When gaseous Mo(NCMe)2⁻ (quartet, anion of: bis(acetonitrile)molybdenum) is calculated with r²SCAN-D4//ωB97X-D3(BJ), the relative electronic energy of the doublet state (quartet = 0) is 0.18 eV.
We ran B2GP-PLYP-D3(BJ)//ωB97X-D3(BJ) on gaseous Cr(C2H4)(CO)4⁺ (quartet, cation of: tetracarbonyl(ethylene)chromium) (remark: a ground state's spin is unsure; spin-contaminated) and found that its relative electronic energy of the doublet state (quartet = 0) is -0.41 eV.